## Se2Te in Pa-3
rSCAN results
remark: doubtful: it includes the strain energy of another functional's geometry
energy relative to the P41212 phase: 90.81 meV/atom

## α-quartz silica
PBEsol results
energy relative to the P41212 phase: 1.50 meV/atom

## GeSe2 (germanium diselenide) in P6_3/mmc
PET-MAD-S 1.6 (machine-learned potential) results
remark: doubtful: it includes the strain energy of another functional's geometry
energy relative to the P41212 phase: 366.5 meV/atom